Simulation summary

Calculations on (0001)-oriented wurtzite Al$_{0.86}$Sc$_{0.14}$N between shorted (111)-oriented rhodium electrodes (single-domain ordered-alloy slab with 8 cation planes, minority cations forming zigzag chains, fcc rhodium strained to fit the slab, atomically abrupt interfaces) with PBEsol on r2SCAN+rVV10 geometries (remark: not checked against measurements) yield an out-of-plane electric field in the film (negative when opposite to the polarization) of 0.6 MV/cm.
Calculations on SiH$_3$* on TaSi$_2$(10$\bar{1}$2) (Si-terminated) with 7.9 Br per nm² pre-adsorbed (slab cell with a surface area of 1.53 nm²) with rev-vdW-DF2 (remark: this method missed its lab check on clean surfaces; the surface itself rearranges; an adsorbed state may be short-lived; the layer has a lower arrangement that the search missed; may include a further rebuilding of the surface) yield a formation energy ΔE$_f$ with respect to gaseous SiH$_4$ and H$_2$ of 0.59 eV and a change in E$_{ads}$ with respect to the pristine surface (positive = less strongly bound) of 1.48 eV.
Calculations on the vacancy-C pair (V$_{O}$–C$_{O}$) in theta-Al$_2$O$_3$ (at the lowest point of the migration energy curve) with DFT-PBEsol (remark: a rival form or path lies close; not checked against measurements) yield an algebraically smallest eigenvalue of P$_{ij}$, the elastic dipole tensor, in the -2 charge state with E$_F$ at the valence-band edge (positive if the crystal expands) of 6.1 eV, a median eigenvalue of P$_{ij}$ for q = -2 and E$_F$ = E$_v$ (positive = lattice expansion) of 7.9 eV and a P$_1$ in the -2 charge state for E$_F$ = E$_v$ (elastic dipole principal values ordered P$_1$ ≥ P$_2$ ≥ P$_3$, positive for dilatation of the crystal) of 14.4 eV.
Calculations on the Cr-In pair (Cr$_{i}$–In$_{Si}$) in Si (charge 0, spin 5/2, about C3v symmetry, nucleus: Si with 4 Si at 2.35 to 2.42 Å and 1 Cr at 2.74 Å, 2.74 Å from the atom with the most spin, mean of 3 alike) with DD-PBE0 on HSE06 geometries (remark: the isotropic part lacks core polarization) yield an isotropic hyperfine constant a(²⁹Si) of 3.29 MHz and a ²⁹Si anisotropic HFCC A$_{aniso}$ (A∥ = A$_{iso}$ + 2A_aniso) of -1.52 MHz.